Simulation summary

compound; system; theory; remark; Zn 1s binding energy shift in the initial-state approximation, relative to the Zn mean in the pristine film [eV]; Zn 1s binding energy shift in the initial-state approximation, relative to the same atom without the defect [eV]
amorphous InGaZnO4 (cooled at 270 K/ps); "Zn atom (neighbours O at 1.85, 1.93, 2.06 and 2.16 Å; nearest metal In at 2.98 Å; 2.73 Å from the defect) at interstitial H (charge +1; as a hydroxyl; nearest metals Zn at 2.6 Å, Zn at 2.6 Å, Zn at 2.7 Å, In at 2.9 Å and Ga at 3.1 Å)"; r2SCAN; "not checked against measurements; a learned potential made the glass; without the cell's charged background, about 0.2 eV higher per unit of positive charge; with the core hole its sign may differ"; 0.34; -0.36